Simulation summary

We ran r2SCAN on the aluminum–nitrogen complex (Al_Zr–N_O) in monoclinic zirconia (charge +2, on the O site with 3 Zr at 2.05 to 2.16 Å, atom: Al with 4 O at 1.82 to 1.91 Å and 1 N at 1.90 Å, part of the defect) and found that its ground-state partial charge on aluminum from Bader analysis is 2.48 e. We ran scalar-relativistic LDA on an isolated system of one neutral krypton atom and one neutral rhenium atom (state: lowest found, energy reference: free atoms) (remark: not checked against measurements) and found that its pair potential V(r) at r = 0.8 Å is 561.6 eV, its pair potential V(r) at r = 0.9 Å is 348.6 eV and its pair potential V(r) at r = 1 Å is 220.1 eV. We ran transition-state theory on optB88-vdW//r2SCAN+rVV10 on the reaction RuO4 → RuO3* + O* at a full inhibitor layer of 1,3-dimethylimidazol-2-ylidene (bound by IMe → C5H7N2* + ½ H2; 3.8 per nm²) on bare Ru(0001) (1.57 nm² cell, gas at 10 Pa) (remark: not checked against measurements; from a constrained structure, not a true saddle; its electronic state is in doubt; the adsorbed precursor is ionized, so this holds only at about one per cell; the inhibitors move aside, over an unknown barrier; the top may be a constrained point on the way into the layer; with estimated vibrations) and found that its common logarithm of the net per-site reaction rate in s⁻¹ at 150 °C, competition from other reactions ignored is 2.0, its common logarithm of the net per-site reaction rate in s⁻¹ at 250 °C, competition from other reactions ignored is 1.2 and its common logarithm of the net per-site reaction rate in s⁻¹ at 350 °C, competition from other reactions ignored is 0.8. We ran r2SCAN on carbon at an interstitial site (C_i) in alpha-alumina (R-3c) (charge +4, atom: O with 1 C at 1.43 Å and 3 Al at 1.93 to 2.16 Å, 1.4 Å from the defect) (remark: metastable, as the same atoms form a lower defect) and found that its ground-state partial charge on oxygen from Bader analysis is -1.40 e and its Δq_Bader(O) relative to the pristine bulk is 0.27 e. When a Zn atom (bonded to 4 O; 3.52 Å from the defect) at an O vacancy holding one H (charge -1; as H on metal; the missing O was bonded to 1 In and 3 Zn; nearest metals Zn at 1.5 Å, Zn at 1.8 Å, In at 2.0 Å, Zn at 2.5 Å and Zn at 3.1 Å) in amorphous ternary oxide containing indium and zinc in a mole ratio of 1 to 3 is calculated with r2SCAN (remark: not checked against measurements; a learned potential made the glass; it may ionize in a larger cell; metals trap two of the electrons, and in HSE06 such forms are almost never as stable as charge +1; without the cell's charged background, about 0.2 eV higher per unit of positive charge; with the core hole its sign may differ), the initial-state Zn 1s binding energy relative to the average for zinc in the defect-free film is 0.53 eV and the ΔEB(Zn 1s, initial state) with respect to the same site in the defect-free cell is 0.14 eV. When an R-type MoSe2/WSe2 heterobilayer (MoSe2 on top) with AbA BcB stacking (sites lettered from the bottom, anions in capitals, strained to a common lattice, in an applied vertical field D/ε0, positive upward, atoms held fixed, steps are vacuum above minus below, without the applied field's own drop) is calculated with LDA (remark: not checked against measurements), the dipole potential step at E_ext = -2 V/nm is -2362.0 mV, the dipole potential step at E_ext = -1 V/nm is -1237.6 mV, the dipole potential step at E_ext = -0.4 V/nm is -562.9 mV, the dipole potential step at E_ext = 0 V/nm is -113.4 mV, the dipole potential step at E_ext = 0.4 V/nm is 336.1 mV and the dipole potential step at E_ext = 1 V/nm is 1010.5 mV. We ran RPBE//r2SCAN+rVV10 on butanethiol adsorbed on clean (110) surface of molybdenum (lateral cell area: 1.12 nm²) (remark: not checked against measurements) and found that its energy change on adsorption of the intact molecule (negative if bound) is -0.73 eV. When the ionizing electron–Si(O)H(OH) collision producing Si(O)H + OH⁺ + 2e in the gas phase is calculated with ωB97M-V//ωB97X-D3(BJ) (remark: not checked against measurements), the Eth (thermochemical, 0 K) is 18.39 eV. We ran PBE0-D3(BJ)//ωB97X-D3(BJ) on CoH⁺ formation from gas-phase CoHCl (e⁻ + CoHCl → CoH⁺ + Cl + 2e⁻) (remark: not checked against measurements) and found that its Eth (thermochemical, 0 K) is 11.99 eV. We ran B2GP-PLYP-D3(BJ)//ωB97X-D3(BJ) on dissociative electron attachment to gas-phase ReOF yielding F⁻ and ReO (remark: not checked against measurements; a ground state's spin is unsure; lacks the spin-orbit correction) and found that its Eth (thermochemical, 0 K) is 2.55 eV. We ran r2SCAN + transition-state theory with a kT/h prefactor on normal O site near the interface of an amorphous SiO2 film on amorphous InGaZnO4 (5.6 Å into the amorphous SiO2 from interface 1, total charge +1, reaction: O-H → H on another O, sought towards the channel's middle) (remark: one path at one site in one model; not checked against measurements) and found that its log10(k_forward [s⁻¹]), ZPE included, at 125 °C is 10.2 and its log10(k_forward [s⁻¹]), ZPE included, at 400 °C is 11.6. We ran a collision-limit estimate on ωB97M(2)//PBE0-D3(BJ) with Lindemann falloff on the gas-phase reaction Ru(CH2CHCH2)2(cod) → Ru(CH2CHCH2)(cod) + CH2CHCH2 (cod: 1,5-cyclooctadiene) (remark: not checked against measurements; far from the other functionals) and found that its log10 of the upper limit to the rate constant in s⁻¹ at 300 °C in 100 Pa of N2 is -5.2. When the mean spectrum of 8 random O atoms in amorphous InGaZnO_x (In/Ga/Zn molar ratio 10/1/1) (defect-free quenched configuration #2, spectral broadening 1 eV, measured ZnO peak used as the energy calibration standard) is calculated with LAK with a full core hole on r2SCAN geometries (remark: such values missed their lab check; a learned potential made the glass), the rising-edge energy at 0.25 Mb in the O K-edge absorption spectrum is 531.42 eV, the normalized first moment of the O K-edge XAS spectrum over 528–548 eV is 538.18 eV, the O K-edge NEXAFS peak position (1st of 2) is 533.6 eV and the E_peak (O K-edge XAS, 2nd of 2 peaks) is 537.9 eV. When an O atom (bonded to 2 In and 1 Ga; 3.18 Å from the defect) at an O vacancy (charge +2; the missing O was bonded to 1 In, 1 Ga and 1 Zn; nearest metals Ga at 2.1 Å, Zn at 2.1 Å, In at 2.3 Å, In at 3.7 Å and In at 3.8 Å) in amorphous InGaZnO_x (In/Ga/Zn molar ratio 2/1/1) is calculated with r2SCAN (remark: such values missed their lab check; a learned potential made the glass), the ¹⁷O QCC (C_Q) is 5.69 MHz and the electric-field-gradient (EFG) asymmetry η is 0.32. We ran detailed balance with unit sticking on optB88-vdW//rev-vdW-DF2 on CH3N(CH3)CH2C(CH3)O(ads) on Ni(111) (remark: the same calculation in rev-vdW-DF2 missed its lab check on binding energies) and found that its log10 of the desorption rate constant in s⁻¹ at 200 °C is 2.9, its log10 of the desorption rate constant in s⁻¹ at 300 °C is 5.9 and its log10 of the desorption rate constant in s⁻¹ at 400 °C is 7.9. When LiPd2Sn (Fm-3m) is calculated with r2SCAN (remark: not checked against measurements; the lattice has imaginary phonons at 295 K in one or more functionals), the Sharvin conductance per unit area through the (001) plane is 0.908 ×10¹⁵ S/m², the Sharvin conductance per unit area through the (110) plane is 0.899 ×10¹⁵ S/m², the Sharvin conductance per unit area through the (111) plane is 0.917 ×10¹⁵ S/m² and the orientation-averaged ballistic conductance per unit area is 0.906 ×10¹⁵ S/m². When SiH2(NEt2)2 adsorbed on bare Co(0001) (molecular adsorption, coverage 0.68 nm⁻²) is calculated with r2SCAN+rVV10 (remark: at best metastable, as a reacted form is lower in r2SCAN+rVV10), the deformation energy of the substrate is 0.18 eV, the distortion energy of the adsorbate, E_dist,ads is 1.76 eV, the interaction energy between the deformed adsorbate and the deformed surface is -4.98 eV and the nonlocal dispersion contribution to the adsorption energy is -0.98 eV. When a substitutional zinc impurity at the silicon site (Zn_Si) in beta-silicon nitride (spin magnetic moments of 2 and 1 μB in charge states 0 and -1, respectively) is calculated with HISS (remark: such values missed their lab check), the vertical emission energy for radiative capture of an electron by the defect in charge state 0 is 4.58 eV, the vertical defect-to-conduction-band transition energy, initial charge -1 is 6.34 eV, the vertical emission energy for radiative hole capture at charge state -1 is 0.29 eV and the Franck-Condon photoionization energy for hole release from charge 0 is 2.04 eV. When gaseous dmap (name: 1-dimethylamino-2-propoxyl radical) is calculated with ωB97X-D3(BJ), the algebraically smallest Hirshfeld charge of an individual CH3 moiety is 0.02 e, the max. signed Hirshfeld charge on one CH3 group is 0.07 e, the q_Hirshfeld(CH group) is 0.05 e, the Hirshfeld charge on O is -0.19 e, the q_Hirshfeld(CH2 group) is 0.11 e and the Hirshfeld charge on N is -0.14 e. We ran r2SCAN on interstitial F at the Σ5 (310)[001] symmetric tilt grain boundary in θ-CuAl2 (solute concentration at the boundary of 1 atom/0.91 nm²) (remark: not checked against measurements) and found that its E_seg at the most stable site, relative to a bulk CuAl2 interstitial site (negative = bound) is -0.11 eV. We ran r2SCAN with semicore states on an O atom (bonded to 3 In and 1 Ga at 1.84 to 2.55 Å) in amorphous InGaZnO4 generated with a cooling rate of 3 K/ps (pristine, quenched model 7) (remark: such values missed their lab check; a learned potential made the glass) and found that its ¹⁷O QCC (C_Q) is 3.61 MHz. We ran r2SCAN+rVV10 on one Fe atom on suspended single-layer 1H-WS2 with two vertically aligned S vacancies, one per face (adatom at its adsorption site, supercell with 79 sheet atoms) and found that its HOMO level, with the atom-side vacuum level as zero is -4.74 eV and its lowest unoccupied eigenvalue aligned to the electrostatic vacuum potential on the atom's side is -4.25 eV. We ran rev-vdW-DF2 on the reaction SiFI2* → SiFI* + I* on Si-terminated NbSi2(10-12) (remark: not checked against measurements) and found that its reaction energy with each species adsorbed separately is -0.45 eV. We ran scalar-relativistic LDA on an isolated pair of neutral Mg and Rb atoms (lowest electronic state found, head-on collision, by centre-of-mass energy) (remark: not checked against measurements) and found that its apsis of the collision at 1 eV is 2.611 Å, its apsis of the collision at 3 eV is 2.168 Å, its apsis of the collision at 10 eV is 1.677 Å, its apsis of the collision at 30 eV is 1.331 Å, its apsis of the collision at 100 eV is 0.978 Å and its apsis of the collision at 300 eV is 0.712 Å.